Crystal, Space group, System, Theory, Remark, Formation energy per atom [eV atom⁻¹], experiment
MnCoPt2Pd2Ni2, Pmmm, 1 + 1 superlattice, DFT (r2SCAN), doubtful: it includes the strain energy of another functional's geometry, -0.22, -
TaNbSi2C4, P3m1, 2 + 2 superlattice, PET-OMAD-S (machine-learned potential), -, 0.09, -
FeCo₂Ni, P4/mmm, -, DFT-PBE, doubtful: it includes the strain energy of another functional's geometry, -0.01, -
Fe₂MnCoPd₂Ni₂, Pmmm, "superlattice, 2/2 stacking", DFT-PBEsol, -, 0.02, -
TiVCrN3, P-3m1, -, DFT-PBEsol, -, -1.23, -
hexagonal gadolinia, -, -, DFT-PBE, -, -3.41, Gd2O3 (Ia-3): formation enthalpy -1819.6 kJ/mol (298.15 K)
Sc₂In₂AlGaN₆, Cm, "superlattice, 1/1 stacking", PET-OMat-S (machine-learned potential), -, -0.86, -
Ba₄BiSb, P4/mmm, "superlattice, 2/2 stacking", WC, -, -0.95, -